DFT results

Si(001)-(2×1) with SB steps having rebonded edges and H passivation away from the reaction site, reaction SiH2Cl2(g) → SiH2Cl* + Cl* (dissociative adsorption) at two neighbouring rebonded atoms at a step's foot (bare Si and bare Si), 4.73 nm² supercell by rev-vdW-DF2//r2SCAN+rVV10 (remark: not checked against measurements) → E_ads before reaction (negative = bound) -0.38 eV, product energy referenced to the separated reactants -2.57 eV
(101) face of α-cristobalite (SiO₂) bearing 4.9 single silanols (≡Si–OH) per square nanometre, reaction O-SiHCl2* + H2O → O-SiCl2(OH)* + H2 (co-reactant's ligand exchange; following O-H* + SiHCl3 → O-SiHCl2* + HCl; the grafted Si is bonded to one O of the surface), cell area 1.63 nm² by rev-vdW-DF2//r2SCAN+rVV10 (remark: not checked against measurements) → adsorption energy E_ads of the reactant (negative = exothermic) -0.66 eV, ΔE_rxn (separated reactants → separated products) -1.08 eV, ΔE_rxn (separated reactants → separated products, best site found) -1.21 eV, relative energy of the adsorbed product state before desorption (separated reactants = 0) -1.15 eV, ΔE for desorption of the volatile product 0.06 eV
H-Ge(111) surface with each top Ge atom singly terminated, etch step (*Ge)GeH2F + HF(g) → *GeH + GeH2F2(g) (HF breaking the last Ge-Ge back bond), cell area 1.25 nm² by RPBE//r2SCAN+rVV10 (remark: not checked against measurements) → adsorption energy E_ads before reaction (negative = exothermic) -0.14 eV, ΔE (separated reactants → separated products) -0.27 eV, relative energy of the adsorbed product state (separated reactants = 0) -0.10 eV, energy required to desorb the volatile reaction product -0.16 eV